DFT results

- beta-silicon nitride, +1% biaxial strain in the (10-10) plane: DFT-PBE hole effective mass (harmonic mean over directions) 1.022 m₀, E$_{strain}$ 2.942 meV/atom, mean in-plane normal stress in the tension-positive convention 4.532 GPa
- TeO2, sheet: PBEsol+SOC hole effective mass (harmonic mean over directions) 0.622 m₀
- ordered In$_{0.2}$Al$_{0.8}$P$_{0.6}$As$_{0.4}$ (R3m), +0.8% biaxial strain in the (0001) plane: DFT-PBE hole effective mass (harmonic mean over directions) 0.291 m₀, E$_{strain}$ 1.406 meV/atom, mean in-plane normal stress in the tension-positive convention 1.230 GPa
- lithium tantalum fluoride (LiTaF$_{3}$) (R$\bar{3}$): DFT-PBE (remark: doubtful: the gap is so narrow that the bands may be inverted) hole effective mass (harmonic mean over directions) 0.189 m₀
- ordered Mg$_{0.25}$Cd$_{0.125}$Zn$_{0.625}$Te (R3m): LAK hole effective mass (harmonic mean over directions) 0.425 m₀
- yttrium orthoaluminate (YAlO$_{3}$) (R3m): DFT-r2SCAN hole effective mass (harmonic mean over directions) 0.825 m₀
- ordered InGa$_{0.5}$Al$_{0.5}$O$_{3}$ (Cm): DFT-PBEsol hole effective mass (harmonic mean over directions) 2.598 m₀
- Hf$_{2}$O$_{8}$SiZr (Cmmm), on the lattice of Hf2ZrTiO8: DFT-r2SCAN hole effective mass (harmonic mean over directions) 2.376 m₀
- ordered In$_{0.5}$Al$_{0.5}$P$_{0.5}$Sb$_{0.5}$ (P$\bar{4}$m2): TPSS (remark: doubtful: the gap is so narrow that the bands may be inverted) hole effective mass (harmonic mean over directions) 0.111 m₀
- barium hafnium titanium oxide (Ba$_{3}$HfTi$_{2}$O$_{9}$) (P4mm): DFT-PBE hole effective mass (harmonic mean over directions) 1.206 m₀
- AsGa$_{2}$InSb$_{2}$ (P3m1), at 6 GPa: DFT-r2SCAN hole effective mass (harmonic mean over directions) 0.107 m₀
- BiGaSe2Te (Cm): DFT-r2SCAN hole effective mass (harmonic mean over directions) 0.274 m₀
- soda niter (sodium nitrate), +0.5% uniaxial strain along [11-20]: DFT-PBEsol (remark: doubtful) hole effective mass (harmonic mean over directions) 6.811 m₀
- silica (SiO$_{2}$) (P6$_{3}$22): DFT-r2SCAN (remark: doubtful) hole effective mass (harmonic mean over directions) 1.685 m₀
- SnSi4Ge5 (I-4), +1.6% uniaxial strain along [001]: DFT-PBEsol hole effective mass (harmonic mean over directions) 0.113 m₀, E$_{strain}$ 1.732 meV/atom, applied uniaxial stress (σ > 0 for tension) 1.581 GPa
- ordered SnS$_{0.5}$Se$_{0.5}$ (Amm2): rev-vdW-DF2 (remark: doubtful) hole effective mass (harmonic mean over directions) 0.121 m₀